Calculated properties

Task: estimate the PBEsol result for TiMoC (P3m1, no. 156).
Answer: density of states within about 0.2 eV of the Fermi energy 0.639 states/eV per atom and average band velocity magnitude at E_F 2.082 10⁵ m/s

Task: estimate the PET-OMat-S+D3(BJ) (machine-learned potential) result for S_Se^{0} (site 1 of 4) in WSSe (Cm, no. 8) (24-atom cell, from the pure elements).
Answer: ΔE_f -0.57 eV

Task: estimate the PBE result for AgAlS2 (11-20) (P3m1, no. 156) (8.7 Å film) (remark: doubtful: it includes the strain energy of another functional's geometry).
Answer: E_surf 0.36 J/m^2

Q: What does PBE+D3(BJ) give for Sb2Te3 (Pnma)?
A: The direction-averaged hole mass m_h (harmonic mean) is 1.282 m0.
In experiments on Sb2Te3 (R-3m), the hole mass is 0.34 m_e (300 K).

Task: estimate the PBE result for Mo_W^{0} in ordered W0.5Mo0.5 (P4/mmm, no. 123) (under +0.75% of biaxial strain in the (001) plane, 32-atom cell, W-rich).
Answer: ΔE_f 0.06 eV

Task: estimate the PBEsol result for MgZnS2 (R3m).
Answer: volume 20.8 Å³ per atom

Task: estimate the PBEsol result for Te_As (site 4 of 4) in ordered In0.75Ga0.25As (R3m, no. 160) (1 in 16).
Answer: computed gap between the highest occupied and lowest unoccupied levels 0.000 eV

Task: estimate the MACE-MPA-0 (machine-learned potential) result for Y4O4TeSe (Cmmm, no. 65).
Answer: bulk elastic modulus 71 GPa

Q: What does HSE06@PBE give for wurtzite MgTe (10-10) (8.0 Å film)?
A: The electron affinity is 3.09 eV.

Task: estimate the PBE result for FeRu (P4/mmm).
Answer: volume 12.3 Å³ per atom

Task: estimate the r2SCAN result for a neutral Fe-on-Si antisite in Fe4Si3Ge (R3) (32-atom cell) (remark: doubtful: the moment doesn't fit the electron count, so bands are partly filled on this k-mesh).
Answer: computed gap between the highest occupied and lowest unoccupied levels 0.000 eV

Task: estimate the r²SCAN+D3(BJ) result for In2SeS (Cm).
Answer: a-axis length 11.61 Å, lattice parameter b 4.025 Å, cell parameter along the c axis 4.643 Å, D_calc 5.567 g/cm^3, mean distance to the closest neighbouring atom 2.591 Å and lattice parameter β (conventional cell) 110.4 degrees

Q: What does LDA give for V_S^{0} (site 2 of 3) in NbWS3Te (P3m1, no. 156) (24-atom cell, from the pure elements) (remark: doubtful: it includes the strain energy of another functional's geometry)?
A: The ΔE_f is 3.01 eV.

Task: estimate the r²SCAN+SOC result for Bi_Nb in BaNbS3 (P63/mmc, no. 194) (1 in 6) (remark: doubtful: the average over energy may be far from the value at the Fermi level itself, and can even change the other way).
Answer: density of states within about 0.4 eV of the Fermi energy 0.091 states/eV per atom

Task: estimate the r²SCAN+D3(BJ) result for chalcopyrite CuGaSe2 (1 1 0) (8.0 Å film).
Answer: computed band gap 1.48 eV
Measurements on bulk CuGaSe2 (chalcopyrite, I-42d) find a band gap of 1.73 eV (low temperature).

Q: What does PBE give for ScNbC2 (R-3m, no. 166)?
A: The bulk elastic modulus is 225 GPa.

Q: What does WC give for A-type Lu2O3 (0001) (P-3m1, no. 164) (17.2 Å film)?
A: The E_vac − E_VBM is 6.42 eV.

Q: What does LDA give for Cu_Zn (site 1 of 3) in BeCd4Zn3Te8 (Pm, no. 6) (1 in 6)?
A: The a-axis length is 7.489 Å, the lattice parameter b is 4.280 Å, the cell parameter along the c axis is 14.32 Å, the avg. dopant–NN distance (4 neighbors) is 2.529 Å and the relative variation of the volume per atom is -1.219 %.

Task: estimate the PET-MAD-S 1.6 (machine-learned potential) result for BaCu2PAs (I4mm, no. 107).
Answer: bulk elastic modulus 65 GPa

Q: What does PBE give for Hf_Ge in ordered Sn0.5Ge0.5O2 (Cmmm, no. 65) (1 in 4)?
A: The computed widest gap in the density of states around E_F is 1.220 eV and the computed gap between the highest occupied and lowest unoccupied levels is 1.220 eV.

Task: estimate the PBE0 result for N_O (site 1 of 3) in GeTi3O8 (C222, no. 21) (4.17% N).
Answer: computed gap between the highest occupied and lowest unoccupied levels 3.010 eV, cell spin magnetic moment 1 Bohr magnetons and max. atomic spin moment m_s 0.546 Bohr magnetons

Q: What does PBEsol give for Se_Br in a sheet of AuBr (1 in 18)?
A: The computed widest gap in the density of states around E_F is 1.794 eV and the computed gap between the highest occupied and lowest unoccupied levels is 0.000 eV.

Q: What does PBE give for a neutral Zn vacancy (site 1 of 3) in Mg3Zn5O8 (Amm2) (32-atom cell)?
A: The cell spin magnetic moment is 2 Bohr magnetons and the max. atomic spin moment m_s is 0.361 Bohr magnetons.

Task: estimate the MACE-MPA-0 (machine-learned potential) result for Pb3ZrHfSnO9 (Pm).
Answer: ω_max(Γ) of the simulation cell 724.5 cm⁻¹ and ΔH_mix relative to Pb3ZrSn2O9 (Amm2) and Pb3ZrHf2O9 (Amm2) -1.343 meV per atom